| Crystal | Case | Method | Remark | Mean energy of the minority-spin Ge s level in the conduction band (above the valence band edge) [eV] | Bottom of the minority-spin Ge s level in the conduction band (above the valence band edge) [eV] | Top of the minority-spin Ge s level in the conduction band (above the valence band edge) [eV] | Filling of the minority-spin Ge s level in the conduction band [%] | Share on Ge of the minority-spin Ge s level in the conduction band [%] |
|---|---|---|---|---|---|---|---|---|
| Ge-doped AlAs (F-43m, 6.8×10²⁰ cm⁻³, 3.12% of Al sites substituted) | periodic dopants in charge state q = 0, undoped lattice parameters from r2SCAN, w/o SOC | HSE06 on r²SCAN geometries | not checked against measurements | 2.25 | 2.25 | 2.25 | 0.0 | 28 |